aqueous C2H3N4⁻ (singlet; ligand, in any protonation state: 3-amino-1,2,4-triazole) was studied in B3LYP-D4/C-PCM with 12 explicit outer waters, where its avg. no. of H-bonds donated to outer H₂O equals 1.7 and its average number of solute–outer water hydrogen bonds with the solute as acceptor equals 5.3.
Within B3LYP-D4/C-PCM with 12 explicit outer waters, the C₃H₆NO₂S⁻ anion in water (singlet, protonated at thiol S; ligand, in any protonation state: L-cysteinate) is found to have an avg. no. of H-bonds donated to outer H₂O of 0.3 and an average number of solute–outer water hydrogen bonds with the solute as acceptor of 7.
aqueous H2S (singlet; ligand, in any protonation state: sulfide) was studied in B3LYP-D4/C-PCM with 12 explicit outer waters, where its avg. no. of H-bonds donated to outer H₂O equals 0.7 and its average number of solute–outer water hydrogen bonds with the solute as acceptor equals 1.
the HSO₃⁻ anion in water (singlet, protonated at O; ligand, in any protonation state: sulfite) was studied in B3LYP-D4/C-PCM with 12 explicit outer waters, where its avg. no. of H-bonds donated to outer H₂O equals 1 and its average number of solute–outer water hydrogen bonds with the solute as acceptor equals 6.
Within B3LYP-D4/C-PCM with 12 explicit outer waters, aqueous Cl⁻ (singlet) is found to have an avg. no. of H-bonds donated to outer H₂O of 0.0 and an average number of solute–outer water hydrogen bonds with the solute as acceptor of 4.
the C₂H₅O₂⁻ anion in water (singlet, protonated at alcohol O; ligand, in any protonation state: ethylene glycol) was studied in B3LYP-D4/C-PCM with 12 explicit outer waters, where its avg. no. of H-bonds donated to outer H₂O equals 1 and its average number of solute–outer water hydrogen bonds with the solute as acceptor equals 5.3.
Within B3LYP-D4/C-PCM with 12 explicit outer waters, the aqueous species C₉H₇NO (singlet, protonated at phenolic O; ligand, in any protonation state: 8-hydroxyquinolinate) is found to have an avg. no. of H-bonds donated to outer H₂O of 1 and an average number of solute–outer water hydrogen bonds with the solute as acceptor of 3.3.
the aqueous species C₄H₄O₄ (singlet, protonated at carboxyl O ×2; ligand, in any protonation state: maleate) was studied in B3LYP-D4/C-PCM with 12 explicit outer waters, where its avg. no. of H-bonds donated to outer H₂O equals 2 and its average number of solute–outer water hydrogen bonds with the solute as acceptor equals 3.3.
Within B3LYP-D4/C-PCM with 12 explicit outer waters, aqueous CH3S⁻ (singlet; ligand, in any protonation state: methanethiolate) (remark: a structure keeps a stray imaginary mode) is found to have an avg. no. of H-bonds donated to outer H₂O of 0.0 and an average number of solute–outer water hydrogen bonds with the solute as acceptor of 4.7.
the aqueous species C₆H₅N₃ (singlet, protonated at ring N; ligand, in any protonation state: benzotriazole) was studied in B3LYP-D4/C-PCM with 12 explicit outer waters, where its avg. no. of H-bonds donated to outer H₂O equals 1 and its average number of solute–outer water hydrogen bonds with the solute as acceptor equals 2.
Within B3LYP-D4/C-PCM with 12 explicit outer waters, aqueous C4H6O4 (singlet, protonated at carboxyl O ×2; ligand, in any protonation state: succinate) is found to have an avg. no. of H-bonds donated to outer H₂O of 2 and an average number of solute–outer water hydrogen bonds with the solute as acceptor of 4.
Within B3LYP-D4/C-PCM with 12 explicit outer waters, aqueous C6H4O7⁴⁻ (singlet; ligand, in any protonation state: citrate) is found to have an avg. no. of H-bonds donated to outer H₂O of 0.0 and an average number of solute–outer water hydrogen bonds with the solute as acceptor of 13.3.
aqueous Br⁻ (singlet) was studied in B3LYP-D4/C-PCM with 12 explicit outer waters, where its avg. no. of H-bonds donated to outer H₂O equals 0.0 and its average number of solute–outer water hydrogen bonds with the solute as acceptor equals 4.3.
Within B3LYP-D4/C-PCM with 12 explicit outer waters, the C₃H₅O₃⁻ anion in water (singlet, protonated at alcohol O; ligand, in any protonation state: L-lactate) is found to have an avg. no. of H-bonds donated to outer H₂O of 0.7 and an average number of solute–outer water hydrogen bonds with the solute as acceptor of 5.7.
Within B3LYP-D4/C-PCM with 12 explicit outer waters, the H₂NSO₃⁻ anion in water (singlet; ligand, in any protonation state: sulfamate) is found to have an avg. no. of H-bonds donated to outer H₂O of 2 and an average number of solute–outer water hydrogen bonds with the solute as acceptor of 6.3.
Within B3LYP-D4/C-PCM with 12 explicit outer waters, NH₄⁺ in water (singlet) is found to have an avg. no. of H-bonds donated to outer H₂O of 3.3 and an average number of solute–outer water hydrogen bonds with the solute as acceptor of 0.0.
Within B3LYP-D4/C-PCM with 12 explicit outer waters, aqueous NO3⁻ (singlet; ligand, in any protonation state: nitrate) is found to have an avg. no. of H-bonds donated to outer H₂O of 0.0 and an average number of solute–outer water hydrogen bonds with the solute as acceptor of 5.3.
Within B3LYP-D4/C-PCM with 12 explicit outer waters, C₄H₈NO₄⁺ in water (singlet, protonated at amine N and carboxyl O ×2; ligand, in any protonation state: iminodiacetate) is found to have an avg. no. of H-bonds donated to outer H₂O of 4 and an average number of solute–outer water hydrogen bonds with the solute as acceptor of 2.7.
Within B3LYP-D4/C-PCM with 12 explicit outer waters, the aqueous species H₂CO₃ (singlet, protonated at O ×2; ligand, in any protonation state: carbonate) is found to have an avg. no. of H-bonds donated to outer H₂O of 2 and an average number of solute–outer water hydrogen bonds with the solute as acceptor of 2.3.